formula, case, method, result
isolated neutral Te–Cs diatomic system, most stable electronic state found, scalar-relativistic r²SCAN, highest occupied molecular orbital (HOMO) energy at r = 0.35 Å -2.65 eV; highest occupied molecular orbital (HOMO) energy at r = 0.4 Å -3.64 eV; highest occupied molecular orbital (HOMO) energy at r = 0.45 Å -3.47 eV; highest occupied molecular orbital (HOMO) energy at r = 0.5 Å -6.13 eV; highest occupied molecular orbital (HOMO) energy at r = 0.6 Å -4.99 eV; highest occupied molecular orbital (HOMO) energy at r = 0.7 Å -4.38 eV
an isolated pair of neutral Sc and Ga atoms, lowest electronic state found, scalar-relativistic r²SCAN, highest occupied molecular orbital (HOMO) energy at r = 0.2 Å -4.02 eV; highest occupied molecular orbital (HOMO) energy at r = 0.25 Å -5.01 eV; highest occupied molecular orbital (HOMO) energy at r = 0.3 Å -5.35 eV; highest occupied molecular orbital (HOMO) energy at r = 0.35 Å -4.72 eV; highest occupied molecular orbital (HOMO) energy at r = 0.4 Å -5.05 eV; highest occupied molecular orbital (HOMO) energy at r = 0.45 Å -5.00 eV
isolated neutral H–Xe diatomic system, most stable electronic state found, scalar-relativistic r²SCAN, highest occupied molecular orbital (HOMO) energy at r = 2 Å -5.09 eV; highest occupied molecular orbital (HOMO) energy at r = 2.2 Å -5.82 eV; highest occupied molecular orbital (HOMO) energy at r = 2.4 Å -6.42 eV; highest occupied molecular orbital (HOMO) energy at r = 2.6 Å -6.89 eV; highest occupied molecular orbital (HOMO) energy at r = 2.8 Å -7.24 eV
isolated neutral Cr–As diatomic system, most stable electronic state found, scalar-relativistic r²SCAN, highest occupied molecular orbital (HOMO) energy at r = 2 Å -5.27 eV; highest occupied molecular orbital (HOMO) energy at r = 2.2 Å -5.28 eV
an isolated pair of neutral Na and Y atoms, lowest electronic state found, scalar-relativistic r²SCAN, highest occupied molecular orbital (HOMO) energy at r = 0.5 Å -3.61 eV; highest occupied molecular orbital (HOMO) energy at r = 0.6 Å -3.11 eV; highest occupied molecular orbital (HOMO) energy at r = 0.7 Å -2.80 eV; highest occupied molecular orbital (HOMO) energy at r = 0.8 Å -3.96 eV; highest occupied molecular orbital (HOMO) energy at r = 0.9 Å -4.01 eV; highest occupied molecular orbital (HOMO) energy at r = 1 Å -3.76 eV
an isolated pair of neutral Br and Rb atoms, lowest electronic state found, scalar-relativistic r²SCAN, highest occupied molecular orbital (HOMO) energy at r = 2.2 Å -4.65 eV; highest occupied molecular orbital (HOMO) energy at r = 2.4 Å -5.02 eV
isolated neutral S–Pt diatomic system, most stable electronic state found, scalar-relativistic r²SCAN, highest occupied molecular orbital (HOMO) energy at r = 0.3 Å -4.90 eV; highest occupied molecular orbital (HOMO) energy at r = 0.35 Å -6.66 eV; highest occupied molecular orbital (HOMO) energy at r = 0.4 Å -6.63 eV; highest occupied molecular orbital (HOMO) energy at r = 0.45 Å -6.82 eV; highest occupied molecular orbital (HOMO) energy at r = 0.5 Å -7.21 eV; highest occupied molecular orbital (HOMO) energy at r = 0.6 Å -7.33 eV
isolated neutral Kr–Ta diatomic system, most stable electronic state found, scalar-relativistic r²SCAN, highest occupied molecular orbital (HOMO) energy at r = 1.4 Å -3.38 eV; highest occupied molecular orbital (HOMO) energy at r = 1.5 Å -3.38 eV; highest occupied molecular orbital (HOMO) energy at r = 1.6 Å -3.43 eV; highest occupied molecular orbital (HOMO) energy at r = 1.8 Å -3.61 eV; highest occupied molecular orbital (HOMO) energy at r = 2 Å -3.79 eV; highest occupied molecular orbital (HOMO) energy at r = 2.2 Å -2.93 eV
an isolated pair of neutral P and Rb atoms, lowest electronic state found, scalar-relativistic r²SCAN, highest occupied molecular orbital (HOMO) energy at r = 1.1 Å -3.83 eV; highest occupied molecular orbital (HOMO) energy at r = 1.2 Å -3.91 eV; highest occupied molecular orbital (HOMO) energy at r = 1.3 Å -4.00 eV; highest occupied molecular orbital (HOMO) energy at r = 1.4 Å -4.06 eV; highest occupied molecular orbital (HOMO) energy at r = 1.5 Å -4.08 eV; highest occupied molecular orbital (HOMO) energy at r = 1.6 Å -4.06 eV
isolated neutral Be–Ti diatomic system, most stable electronic state found, scalar-relativistic r²SCAN, highest occupied molecular orbital (HOMO) energy at r = 2.2 Å -3.87 eV
isolated neutral Mn–Cu diatomic system, most stable electronic state found, scalar-relativistic r²SCAN, highest occupied molecular orbital (HOMO) energy at r = 0.6 Å -2.56 eV; highest occupied molecular orbital (HOMO) energy at r = 0.7 Å -4.35 eV; highest occupied molecular orbital (HOMO) energy at r = 0.8 Å -4.39 eV; highest occupied molecular orbital (HOMO) energy at r = 0.9 Å -4.33 eV; highest occupied molecular orbital (HOMO) energy at r = 1 Å -4.15 eV; highest occupied molecular orbital (HOMO) energy at r = 1.1 Å -3.73 eV
isolated neutral Cu–Lu diatomic system, most stable electronic state found, scalar-relativistic r²SCAN, highest occupied molecular orbital (HOMO) energy at r = 0.8 Å -4.26 eV; highest occupied molecular orbital (HOMO) energy at r = 0.9 Å -4.26 eV; highest occupied molecular orbital (HOMO) energy at r = 1 Å -4.10 eV; highest occupied molecular orbital (HOMO) energy at r = 1.1 Å -3.96 eV; highest occupied molecular orbital (HOMO) energy at r = 1.2 Å -3.82 eV; highest occupied molecular orbital (HOMO) energy at r = 1.3 Å -3.68 eV
isolated neutral Cr–Tc diatomic system, most stable electronic state found, scalar-relativistic r²SCAN, highest occupied molecular orbital (HOMO) energy at r = 0.6 Å -3.20 eV; highest occupied molecular orbital (HOMO) energy at r = 0.7 Å -2.99 eV; highest occupied molecular orbital (HOMO) energy at r = 0.8 Å -2.99 eV; highest occupied molecular orbital (HOMO) energy at r = 0.9 Å -3.16 eV; highest occupied molecular orbital (HOMO) energy at r = 1 Å -3.30 eV; highest occupied molecular orbital (HOMO) energy at r = 1.1 Å -3.35 eV
an isolated pair of neutral He and Mg atoms, lowest electronic state found, scalar-relativistic r²SCAN, highest occupied molecular orbital (HOMO) energy at r = 2 Å -4.31 eV; highest occupied molecular orbital (HOMO) energy at r = 2.2 Å -4.43 eV; highest occupied molecular orbital (HOMO) energy at r = 2.4 Å -4.53 eV; highest occupied molecular orbital (HOMO) energy at r = 2.6 Å -4.61 eV; highest occupied molecular orbital (HOMO) energy at r = 2.8 Å -4.67 eV; highest occupied molecular orbital (HOMO) energy at r = 3 Å -4.72 eV
isolated neutral Al–Fe diatomic system, most stable electronic state found, scalar-relativistic r²SCAN, highest occupied molecular orbital (HOMO) energy at r = 1.6 Å -3.96 eV; highest occupied molecular orbital (HOMO) energy at r = 1.8 Å -3.89 eV; highest occupied molecular orbital (HOMO) energy at r = 2 Å -4.06 eV; highest occupied molecular orbital (HOMO) energy at r = 2.2 Å -4.23 eV
free pair of neutral rhenium atoms, most stable electronic state found, scalar-relativistic r²SCAN, highest occupied molecular orbital (HOMO) energy at r = 0.45 Å -3.22 eV; highest occupied molecular orbital (HOMO) energy at r = 0.5 Å -4.21 eV; highest occupied molecular orbital (HOMO) energy at r = 0.6 Å -3.44 eV; highest occupied molecular orbital (HOMO) energy at r = 0.7 Å -4.07 eV; highest occupied molecular orbital (HOMO) energy at r = 0.8 Å -4.31 eV; highest occupied molecular orbital (HOMO) energy at r = 0.9 Å -4.69 eV